Calculated properties

SiClN(CH3)2* → N(CH3)2* + SiCl* on Si-terminated tetragonal MoSi2(112) by harmonic transition-state theory on r2SCAN+rVV10//rev-vdW-DF2 (remark: the same calculation in rev-vdW-DF2 missed its lab check on barriers; the surface itself rearranges) -> log10 of the site-normalized backward rate constant in s⁻¹ at unit coverages, 300 °C 10.0